Calculated properties

With DFT (PBEsol), we obtain for GaTaO4 (P1) (remark: doubtful: it includes the strain energy of another functional's geometry) an energy relative to the P3121 order of -44.00 meV/atom.
With MACE-MPA-0 (machine-learned potential), we obtain for BPO4 (C2) an energy relative to the P3121 order of 209.5 meV/atom.